Computed values

crystal  space group  system  method  result
Y6Al2N  Fm-3m  -  HSE  DOS within ~0.4 eV of EF 0.661 states/eV per atom
Al3Pt4Y2Ge  P-4m2, tetragonal  neutral Pt vacancy (V_Pt) (site 1 of 3), supercell size: 30 atoms  GGA-PBEsol  DOS within ~0.4 eV of EF 0.482 states/eV per atom
AlZnMg6  P-6m2, hexagonal  Ge atom occupying an Al lattice site (Ge_Al), 1-in-6 replacement  DFT-LDA  DOS within ~0.4 eV of EF 0.353 states/eV per atom
Sn2Pd10Te3Se  Amm2, orthorhombic  -  r²SCAN+D3(BJ)  DOS within ~0.4 eV of EF 0.408 states/eV per atom; mixing enthalpy with respect to I4/mmm Pd5SnTe2 and I4/mmm Pd5SnSe2 -0.242 meV/atom